Calculated properties

## I-adsorbed Ru(0001) (θ = 4.0 I/nm², initially adsorbate-free surface), removal of one surface atom as Ru(g), 0.76 nm² cell
rev-vdW-DF2//r2SCAN+rVV10 results
remark: not checked against measurements; an upper bound
removal energy at the easiest site found, with any ligands taken from the surface: 8.66 eV

## bare W(110), ordered monolayer of the phosphonic acid C18H39O3P (R-PO(OH)2 → RPO3H* + ½ H2, R = octadecyl), 3.54 molecules per nm², 1 per cell
r2SCAN+rVV10 on rev-vdW-DF2 geometries results
remark: this kind of calculation missed its lab check; such changes were mostly too negative
ΔΦ: -2.28 eV

## amorphous Si2N2O with 1.7 NH2, 3.4 OH and 3.4 NH per nm², etch step (*N)(*O)2SiF + HF(g) + NH3(g) → (*N)(*O)SiF2 + *OH + NH3(g) (HF breaking the Si-O back bond, with NH3 as the proton's relay), at the Si that starts bonded to F at 1.59, O at 1.62, O at 1.62 and N at 1.70 Å, whose 1.62 Å bond breaks, 1.18 nm² cell
HSE06-D3(BJ)//r2SCAN+rVV10 results
remark: not checked against measurements; a proton is already shared or passed in the adsorbed state; one patch of a glass that a learned potential made; one site of one small amorphous model; the surface is metastable, as it has a lower form
total adsorption energy of the two co-adsorbed reactants (negative for exothermic adsorption): -1.62 eV

## amorphous In-Ga-Zn oxide (In:Ga:Zn = 2:1:1), O atom (bonded to 3 In and 1 Zn; 3.07 Å from the defect) at an O vacancy holding two H (charge 0; as two H on metals; the missing O was bonded to 3 In; nearest metals In at 1.9 Å, In at 2.1 Å, In at 2.3 Å, In at 3.1 Å and Ga at 3.4 Å)
LAK on r2SCAN geometries results
remark: such values missed their lab check; a learned potential made the glass
¹⁷O quadrupole coupling constant (C_Q): -1.56 MHz

## gaseous CuCl(thf), name: chloro(tetrahydrofuran)copper
binary-encounter-Bethe (BEB) theory on G0W0 levels//ωB97X-D3(BJ) results
remark: not checked against measurements
peak electron-impact total ionization cross section (TICS): 18.7 Å²
E(σ<sub>max</sub>) for electron-impact ionization: 90 eV

## cubic BN, hydrogen–vacancy defect pair (H<sub>i</sub>–v<sub>B</sub>), charge -1, C1 but nearly C3v symmetry, local vibrational mode: the 2nd highest of 2, a bend or wag of H across its bond to N
r2SCAN meta-GGA results
remark: may lie within the host's longitudinal optical band
fractional contribution of the defect's hydrogen atom to the kinetic energy of the mode: 0.77
modal KE fraction (N neighbour, 1.04 Å from defect H): 0.08
vibration angle of the defect's H atom from a ⟨111⟩ direction: 20 °

## non-crystalline InGaZnO<sub>4</sub> formed by cooling at 3 kelvin per picosecond, Ga atom (bonded to 4 O; 3.26 Å from the defect) at interstitial H (charge -1; as a hydroxyl; nearest metals Ga at 2.4 Å, Ga at 2.4 Å, Zn at 2.6 Å, Ga at 3.2 Å and Ga at 3.3 Å)
r2SCAN meta-GGA results
remark: such values missed their lab check; a learned potential made the glass; it may ionize in a larger cell; metals trap two of the electrons, and in HSE06 such forms are almost never as stable as charge +1
⁷¹Ga quadrupolar coupling constant C_Q: -23.8 MHz
electric field gradient asymmetry parameter: 0.48

## a-GaZnO (Ga:Zn = 1:5), O atom (of a hydroxyl; neighbours Zn at 2.00 Å (which has 4 O), Zn at 2.11 Å (4 O), Zn at 2.14 Å (4 O); H at 0.972 Å; 0.97 Å from the defect) at interstitial H (charge +1; as a hydroxyl; nearest metals Zn at 2.4 Å, Zn at 2.5 Å, Zn at 2.5 Å, Zn at 2.6 Å and Zn at 2.6 Å)
r2SCAN with a full core hole results
remark: such values missed their lab check; a learned potential made the glass
O K-edge absorption onset shift relative to the same atom without the defect: 1.45 eV
centre-of-gravity shift of the O K-edge absorption spectrum with respect to the same atom in the defect-free cell: 0.77 eV

## alpha-Al<sub>2</sub>O<sub>3</sub> (R-3c), silver-on-aluminum substitution (Ag<sub>Al</sub>), charge +1, spin 1/2, about C1 symmetry, nucleus: O with 3 Al at 1.85 to 1.99 Å and 1 Ag at 2.12 Å, 2.12 Å from the atom with the most spin
PBEsol on HSE06 geometries results
isotropic ¹⁷O HFCC: -42.5 MHz
anisotropic ¹⁷O hyperfine coupling constant b (A∥ = a + 2b): -37.4 MHz
integrated spin magnetization in the atom's Voronoi volume: 0.225 electrons

## WN (Pm-3m), interstitial C, most stable site, C next to 6 W, C taken from diamond
r2SCAN+rVV10 on rescaled r2SCAN geometries results
remark: not checked against measurements
solution energy without ZPE correction: 0.15 eV

## clean Ge(111)-2×2 with adatoms, reaction GeH3CH3(g) → GeH2CH3* + H* (dissociative adsorption; GeH2CH3 goes to the Ge rest atom and H to the Ge adatom) at an adatom and the nearest rest atom (bare Ge and bare Ge), 1.66 nm² cell
transition-state theory on r2SCAN+rVV10 results
remark: this method missed its lab check on barriers; a lower path may exist
log rate (base 10, s⁻¹ per free site) with the gas at 1 Torr as the initial state, at 300 °C: -2.7
log rate (base 10, s⁻¹ per free site) with the gas at 1 Torr as the initial state, at 400 °C: -2.1
log rate (base 10, s⁻¹ per free site) with the gas at 1 Torr as the initial state, at 500 °C: -1.6
log10 of the rate constant in s⁻¹ from the adsorbed state at 300 °C: 4.7
log10 of the rate constant in s⁻¹ from the adsorbed state at 400 °C: 5.6
log10 of the rate constant in s⁻¹ from the adsorbed state at 500 °C: 6.3

## tetragonal SnO, indium–fluorine defect pair (In<sub>Sn</sub>–F<sub>O</sub>), charge 0, atom: F with 3 Sn at 2.32 to 2.36 Å, 1 In at 2.51 Å and 4 O at 2.62 to 2.71 Å, part of the defect
r2SCAN ΔSCF results
remark: such values missed their lab check, which had only other elements
F 1s core-level shift with respect to F_O in the +1 charge state: -0.38 eV
F 1s BE shift due to initial-state effects, relative to the F-on-O defect at q = +1: -0.38 eV
final-state component of the F 1s CLS (vs. F_O with q = +1): 0.00 eV

## abstraction reaction Nb(CH<sub>3</sub>O)<sub>5</sub> + OH → Nb(CH<sub>3</sub>O)<sub>4</sub>(HCHO) + H<sub>2</sub>O in the gas phase
ωB97X-D3(BJ) results
q_Nb (Hirshfeld, product 1): 1.00 e
interatomic distance R(O-H) of the newly created bond in the second product: 0.96 Å
O-H Mayer BO (bond formed, product 2): 1.00
partial atomic charge of oxygen in the second product (Hirshfeld method): -0.33 e

## amorphous SiO<sub>2</sub> surface at a coverage of 4.1 OH per nm², surface O atom (bonded to Si, and to Sb of the adsorbate; accepting an H bond from O; 0.7 Å below the adsorbate-free surface's top heavy atom; one of 2 alike) beside the adsorbed product of the step O-H* + O-Sb(NMe2)2* → (O)2Sb(NMe2)* + HNMe2 (earlier: Sb(NMe2)3 binds at O-H and loses NMe2 as HNMe2), coverage 0.69 per nm²
HSE06 ΔSCF on r2SCAN+rVV10 geometries results
remark: its lab check passed, but had no case like this; one small patch, and a learned potential made the glass; the surface is metastable, as it has a lower form; the product may have lower forms; less sure, as electrons probably drifted into a level that the hole pulls down
O 1s binding energy (referenced to the vacuum level of the adsorbate-free surface, calibrated to one measured line): 536.87 eV
ΔBE(O 1s) vs. the substrate peak: -1.30 eV

## Au atom dissolved interstitially in amorphous La<sub>2</sub>O<sub>3</sub>, charge 0, mean over cells' lowest sites
r2SCAN meta-GGA results
remark: not checked against measurements; a learned potential made the glass; charge or spin leaves the guest in some cells; the glass settled further in some cells
incorporation energy with respect to bulk Au: 2.17 eV
insertion energy relative to an isolated Au atom: -1.26 eV

## a bilayer of GaSe-type Ga2SSe (S-Ga-Ga-Se from the bottom) on GaSe sliding from AbbA BccB to AbbA CaaC stacking, sites lettered from the bottom, anions in capitals, strained to a common lattice
r2SCAN+rVV10 results
remark: not checked against measurements; the shear stress is rough
peak interlayer shear stress (out of AbbA BccB stacking): 295 MPa

## gaseous Li(MeCp), name: (methylcyclopentadienyl)lithium
G0W0@ωB97X-D3(BJ)//ωB97X-D3(BJ) results
remark: not checked against measurements
electron binding energy of occupied level 8, numbered downward from the highest with degenerate levels taken together: 14.2 eV
electron binding energy of occupied level 9, numbered downward from the highest with degenerate levels taken together: 16.0 eV
electron binding energy of occupied level 10, numbered downward from the highest with degenerate levels taken together: 16.9 eV
electron binding energy of occupied level 11, numbered downward from the highest with degenerate levels taken together: 17.3 eV
electron binding energy of occupied level 12, numbered downward from the highest with degenerate levels taken together: 20.7 eV
electron binding energy of occupied level 13, numbered downward from the highest with degenerate levels taken together: 21.6 eV

## diffusion of the interstitial H along the coherent interface of C54 TiSi2(001) with O-terminated α-quartz SiO2(0001), matched at 1:1 surface cells, rotated by 0.1°, SiO2 strained by -2.9% and -3.4%, with a the shortest axis and c the longest
r2SCAN meta-GGA results
remark: this method missed its lab check; an idealized interface
defect segregation energy with respect to bulk TiSi<sub>2</sub> (negative = bound): -0.58 eV

## near-interface Si dangling bond (back-bonds to 2 Si, 1 O) with its Si replaced by Sb, HfO<sub>2</sub> on Si(001), 0.6 Å into the Si from interface 2, the lower (001) face of Si against HfO2
r2SCAN meta-GGA results
remark: one site in one model; one charge is only metastable; the same calculation in HSE06 missed its lab check
(0/-1) charge transition level above the Si VBM: 0.88 eV
(0/-2) charge transition level above the Si VBM: 0.85 eV
(-1/-2) charge transition level above the Si VBM: 0.83 eV

## gas-phase dissociative ionization e⁻ + Fe(C2Me2)(CO)4 → Fe(CO)4⁺ + MeC≡CMe + 2 e⁻, C2Me2: 2-butyne
ωB97M-V//ωB97X-D3(BJ) results
remark: not checked against measurements; far from the other functionals; the double hybrid and the other functionals disagree; a ground state's spin is unsure
thermodynamic threshold (T = 0 K): 7.95 eV

## aqueous process that converts H<sub>2</sub>O<sub>2</sub> + Y(OH)<sub>2</sub>(OHf(OH)<sub>3</sub>)(H<sub>2</sub>O) to Hf(OH)<sub>3</sub>(OOH) + Y(OH)<sub>3</sub>(H<sub>2</sub>O), undissociated molecules at 1 mol/L in pure water, no explicit solvent
ωB97M-V/SMD//B3LYP-D4 results
remark: checked against only a few measurements
ΔG at 25 °C: 8.5 kJ/mol
electronic energy difference ΔE<sub>el</sub> (products minus reactants): 29.6 kJ/mol

## Ga_Si near the SiO<sub>2</sub>/GaN polar-face interfaces, 3.5 Å into the amorphous SiO2 from interface 1, the Ga face, (0001), of GaN against SiO2, at a site bonded to 4 O
TASK results
remark: one site in one model; shallow levels aren't counted
charge state with the lowest formation energy at every Fermi level in the GaN gap: -1 e

## regular Si-Si bond with added H and F near the interface of nitrided SiO2 on Si(001), 1.2 Å into the Si from interface 1
HSE06 hybrid DFT results
remark: one site in one model; not checked against measurements
ΔE<sub>rxn</sub> for passivation against H<sub>2</sub> and F<sub>2</sub> molecules at a mid-gap E<sub>F</sub> of Si (negative exothermic): -3.79 eV
passivation reaction energy (negative if exothermic) from HF (Fermi level at mid-gap of Si): -0.89 eV

## SiH<sub>3</sub>SiHSiH<sub>3</sub> on Si-terminated NbSi<sub>2</sub>(10-12) with 9.1 Cl atoms per nm² preadsorbed, 1.53 nm² cell
RPBE//rev-vdW-DF2 results
remark: the same calculation in rev-vdW-DF2 missed its lab check on clean surfaces; the surface itself rearranges; the layer rearranges into a higher form than its reference, and a lower one may exist; an adsorbed state may be short-lived; the layer has a lower arrangement that the search missed; the search may have missed a lower arrangement of the layer; may include a further rebuilding of the surface
coverage-induced change in adsorption energy from the clean surface (positive if weaker): 1.90 eV

## Zn_Hf near the a-HfO<sub>2</sub>/a-InGaZn<sub>4</sub>O<sub>7</sub> interface, 1.9 Å into the amorphous HfO2 from interface 2, at a site bonded to 8 O, Fermi level at the VBM of amorphous InGaZn4O7, against hcp Zn and hcp Hf
HISS results
remark: one site in one model; includes a wider rearrangement of the stack; a hybrid's energy for a metal is a doubtful reference; not checked against measurements
defect formation energy in charge state -2: 13.68 eV

## MoO<sub>2</sub>Cl<sub>2</sub>(a) → MoO<sub>2</sub>Cl(a) + Cl(a) on Si-terminated t-MoSi<sub>2</sub>(112) predosed to a coverage of 7.3 H atoms/nm², 1.24 nm² cell
harmonic transition-state theory on r2SCAN+rVV10//rev-vdW-DF2 results
remark: the same calculation in rev-vdW-DF2 missed its lab check on clean surfaces' barriers; the surface itself rearranges; the layer rearranges into a higher form than its reference, and a lower one may exist; may be too fast, as any rise to the separated fragments isn't counted
log10 of the reactive sticking coefficient at 300 °C, neglecting site blocking by the layer: 0.0

## gas-phase dissociative electron attachment e⁻ + BMe2(dmae) → BMe2 + dmae⁻, dmae: 2-dimethylaminoethoxo
B2GP-PLYP-D3(BJ)//ωB97X-D3(BJ) results
remark: not checked against measurements
thermodynamic threshold (T = 0 K): 4.13 eV

## reactant complex (RC) of the protolysis Ti(CH<sub>3</sub>)Cl<sub>3</sub>(g) + CH<sub>3</sub>OH(g) → Ti(CH<sub>3</sub>O)(CH<sub>3</sub>)Cl<sub>2</sub>(g) + HCl(g), singlet
ωB97M-V//ωB97X-D3(BJ) results
remark: not checked against measurements
298 K enthalpy referenced to the isolated reactants: -45.5 kJ/mol

## AlN, carbon–boron defect pair (C<sub>N</sub>–B<sub>Al</sub>), charge +2, spin 1/2, about Cs symmetry, nucleus: Al with 4 N at 1.86 to 2.02 Å, 3.13 Å from the atom with the most spin, mean of 2 alike
PBEsol on HSE06 geometries results
remark: the isotropic part lacks core polarization
²⁷Al isotropic hyperfine coupling constant: 36.4 MHz
b(²⁷Al) = (A<sub>∥</sub> − A<sub>iso</sub>)/2: 3.55 MHz

## tetragonal SrTiO3 (I4/mcm), vacancy of Ti, net spin 1 μB at charge -3 and 0 μB at charge -4
DD-r2SCAN results
remark: one charge is never the lowest (negative U); depends on the cell's size; may include a distortion of the host itself; from an extrapolated curve; such values missed their lab check
E<sub>rel</sub> (q = -3, from the q = -4 geometry): 1.53 eV
Huang–Rhys factor for lattice relaxation after the charge-state change -4 → -3, evaluated in charge state -3: 43

## a shorted capacitor of polar (Pca21) HfO2 (001) between Mo(110) electrodes, 8 cation planes thick, bcc Mo strained to fit the film, abrupt single-domain model, polarization counted from cubic fluorite, with 1/2 O added and 1/2 H added for each outermost cation at its top interface, polarized away from the top interface, at the interface that the polarization points away from
r2SCAN+rVV10 results
remark: not checked against measurements
Hf(film)–Mo(electrode) contacts per unit interface area: 19.1 per nm²
d<sub>min</sub>(Hf_film–Mo_electrode): 3.05 Å
avg. contact length, film Hf to electrode Mo: 3.52 Å

## m-HfO<sub>2</sub>, tantalum–barium defect pair (Ta<sub>Hf</sub>–Ba<sub>Hf</sub>), net spin 1 μB at charge -2 and 2 μB at charge -3
r2SCAN meta-GGA results
remark: the spin is unsure; the pair isn't bound at some charges; one charge would lose its carrier to a band; such energies were too low in their lab check
vertical absorption energy for exciting an electron from the defect at charge -3 to the conduction band: 0.53 eV